Within DFT (r2SCAN), Tm2Pd2Pb [P4/mbm, no. 127] is found to have a 6p-projected electron count per Pb site in the occupied bands of 2.9 and a centroid of the occupied Pb 6p PDOS (EF = 0) of -2.68 eV. Within DFT (r2SCAN), Y2RhSbO7 [Imma, no. 74] is found to have a theoretical band gap of 1.36 eV.